DFT results

| Crystal | Space group | Case | Theory | Remark | Result |
|---|---|---|---|---|---|
| C | Fd-3m | Mg on C's site next to N on C's site, charge +1, spin 1, about C3v symmetry, nucleus: C with 4 C at 1.48 to 1.55 Å, 1.48 Å from the atom with the most spin, mean of 3 alike | r2SCAN on HSE06 geometries | in a test radical the isotropic part was over 25% off the all-electron value | isotropic ¹³C hyperfine coupling constant -7.07 MHz; axial component b of the carbon-13 hyperfine tensor (A∥ = a + 2b) 1.06 MHz |
| 3C-SiC | - | complex of substitutional Al on the Si site and substitutional B on the C site (Al_{Si}–B_{C}), 3C polytype, charge -1, spin 1/2, about C3v symmetry, nucleus: C with 3 Si at 1.85 to 1.86 Å and 1 Al at 1.96 Å, 3.29 Å from the atom with the most spin, mean of 3 alike | DD-PBE0 on HSE06 geometries | - | isotropic ¹³C hyperfine coupling constant 11.1 MHz; axial component b of the carbon-13 hyperfine tensor (A∥ = a + 2b) 4.08 MHz; site spin magnetisation (Voronoi-cell integration) 0.037 electrons |
| AlN | - | complex of substitutional C on the N site and substitutional Ca on the Al site (C_{N}–Ca_{Al}), charge -1, spin 1/2, about C3v symmetry, nucleus: C with 3 Al at 1.92 Å and 1 Ca at 2.25 Å, part of the defect and with the most spin | DD-PBE0 on HSE06 geometries | - | isotropic ¹³C hyperfine coupling constant 40.4 MHz; axial component b of the carbon-13 hyperfine tensor (A∥ = a + 2b) 62.9 MHz; site spin magnetisation (Voronoi-cell integration) 0.709 electrons |
| α-Al2O3 | R-3c | C on Al's site next to a vacancy of Al, charge +2, spin 2, about C1 symmetry, nucleus: C with 3 O at 1.28 to 1.29 Å, part of the defect, 6.86 Å from the atom with the most spin | PBEsol on HSE06 geometries | the ground state is unsure | isotropic ¹³C hyperfine coupling constant -0.08 MHz; axial component b of the carbon-13 hyperfine tensor (A∥ = a + 2b) 0.17 MHz; site spin magnetisation (Voronoi-cell integration) -0.001 electrons |